Calculated properties

LiCaSnN in #107, neutral vacancy on the N sublattice, nitrogen chemical potential at its upper limit | r2SCAN+rVV10 | formation enthalpy: 1.38 eV
BaSrZnWO₆ in #216 | r2SCAN+rVV10 | ρ: 7.37 g/cm3 | energy above the convex hull of competing phases: 13 meV atom⁻¹ | cohesive energy per atom: 5.89 eV atom⁻¹
La₂Al₁₇ in #166 | PBEsol | ρ: 3.52 g/cm3 | energy above the convex hull of competing phases: 29 meV atom⁻¹ | density of states at the Fermi level: 0.51 per eV per atom
GdTe2 in P4/nmm, (110) surface | r2SCAN | γ_surf: 0.43 J/m^2